DFT results

Compound & System & Method & Remark & Higher principal in-plane strain from the bulk's lattice (positive if tensile) [%] \\
\hline
t-HfO2 (001) slab in vacuum (P42/nmc, 4 cation layers) & indexed with a = 3.6 Å, b = 3.6 Å, c = 5.2 Å, slab cell relaxed in plane, per-area values normalized to the as-cut area, no adsorbates & r2SCAN+rVV10 & not checked against measurements; the film left that phase as it relaxed, and what it became depends on the search & 8.62 \\